compound  system  theory  remark  result
free-standing (010) slab of polar orthorhombic (Pca21) ZrO<sub>2</sub> with 2 cation layers  polar axis along c, clean surfaces  r2SCAN+rVV10  not checked against measurements; the film left that phase as it relaxed, and what it became depends on the search  surface excess energy per unit area relative to the parent crystal, averaged over both sides 1.556 J m-2; E − E(bulk monoclinic P21/c) 1336.5 meV per cation; absolute value of the vacuum-level discontinuity across the film 0.00 eV
free-standing (111) slab of polar orthorhombic (Pca21) HfO<sub>2</sub> with 5 cation layers  polar along c, each face carrying 1 × 2 F in place of 1 O per 45 Å²  PBEsol on r2SCAN+rVV10 geometries  not checked against measurements; includes the effect of the field from its faces' net charge  surface excess energy per unit area, averaged over the top and bottom surfaces and referenced to the crystal and free HF and H<sub>2</sub>O at 0 K 0.640 J m-2; relative energy ΔE with the bulk m-phase (P21/c) and isolated HF and H<sub>2</sub>O at 0 K as reference states 239.5 meV per cation; energy of the exchange reaction between the bare film and HF, evolving H<sub>2</sub>O, per O replaced by 2 F (negative if exothermic) -2.192 eV